First-principles data

DFT (PBEsol) run on Ga2Te2ClI, sheet, +0.75% biaxial strain in its plane finished: calculated direct gap Eg,dir = 1.786 eV